First-principles data

BaLa2Ir (R-3m, No. 166) | r²SCAN | density of states within about 0.2 eV of the Fermi energy 0.878 states/eV per atom | average Fermi velocity 3.339 10⁵ m/s
RuO4 (C2/c, No. 15), ε_biax = +2% in the (001) plane, all other strains zero | rev-vdW-DF2 | calculated electronic band gap 2.4 eV
Pd5Al (Cmmm, No. 65) | GGA-PBEsol | average volume per atom 14 Å3/atom
KBrF6 (R-3m) | B1WC | calculated electronic band gap 5.0 eV
C6H18Cl2N2Pd (C2/m, No. 12) | r2SCAN+rVV10 | formation energy from the elements -0.3 eV per atom
SrAg2Te2 (P-3m1, No. 164) | HISS (remark: doubtful: the cell is unstable against strain in DFT) | bulk modulus K 42 GPa
WPt4Ni3 (I4/mmm) | GGA-PBEsol | formation energy from the elements -0.2 eV per atom
CoNi2Sn8 (P-1, No. 2) | r²SCAN | average volume per atom 22 Å3/atom
Na2VS2F (C2/m, No. 12), under 4 GPa pressure | HSE | net magnetization 0.0 μ_B/atom
Ag3LaGa2O6 (C2/m), -2% uniaxial strain along [100] | PET-OMat-S (machine-learned potential) | average volume per atom 14 Å3/atom
Pd7In (I4/mmm, No. 139), -3% strain applied along the [001] axis | r²SCAN (remark: doubtful) | elastic strain energy 3.056 meV per atom
MnAl2B2 (P4/mbm, No. 127) | HSE (remark: doubtful; without LO-TO splitting) | highest optical phonon frequency at Γ 767 cm⁻¹